Simulation summary

Formula & Space group & Case & Theory & Average volume per atom [A^3/atom] \\
\hline
orthorhombic HgPb3Se2Te2 & Cmmm, No. 65 & ε_biax = -1.2% in the (010) plane & SevenNet-l3i5 (machine-learned potential) & 30.8 \\